First-principles data

crystal, space group, theory, result
NaMoH2F8, Cccm, r2SCAN+U, average volume of sodium atoms by Bader partitioning 8.2 Å³; average volume of molybdenum atoms by Bader partitioning 8.9 Å³; average volume of hydrogen atoms by Bader partitioning 1.0 Å³; average volume of fluorine atoms by Bader partitioning 15.7 Å³
CaFeRhAs2, I-4m2, r²SCAN, average volume of calcium atoms by Bader partitioning 13.9 Å³; average volume of iron atoms by Bader partitioning 13.0 Å³; average volume of rhodium atoms by Bader partitioning 19.4 Å³; average volume of arsenic atoms by Bader partitioning 22.0 Å³
FeNiAl12, Amm2, r²SCAN, average volume of iron atoms by Bader partitioning 30.6 Å³; average volume of nickel atoms by Bader partitioning 27.1 Å³; average volume of aluminum atoms by Bader partitioning 12.4 Å³
parahopeite (Zn3(PO4)2·4H2O), -, r²SCAN, average volume of zinc atoms by Bader partitioning 9.8 Å³; average volume of hydrogen atoms by Bader partitioning 1.7 Å³; average volume of phosphorus atoms by Bader partitioning 2.8 Å³; average volume of oxygen atoms by Bader partitioning 15.1 Å³